First-principles data

Formula & Symmetry & Theory & Formation enthalpy [eV/atom] \\
\hline
CoRu$_{4}$WNb$_{2}$ & C2/m & PET-OMat-S (machine-learned potential) & -0.02 \\